DFT results

Formula; Symmetry; System; Method; Strain energy E_s [meV atom⁻¹]; Average in-plane stress (σ_xx + σ_yy)/2 (tensile > 0) [GPa]
SiO2; P1; +1% biaxial strain in the (001) plane; non-SCC DFTB (tight binding); 0.878; 0.934